r²SCAN gives Pt5AgP2 in Immm a number of 5d electrons per platinum atom in filled states of 8.9, a mean energy of the filled platinum 5d states measured from the Fermi level of -3.90 eV, a number of 4d electrons per silver atom in filled states of 9.8, a mean energy of the filled silver 4d states measured from the Fermi level of -4.27 eV, a number of 3p electrons per phosphorus atom in filled states of 3.4 and a mean energy of the filled phosphorus 3p states measured from the Fermi level of -6.31 eV.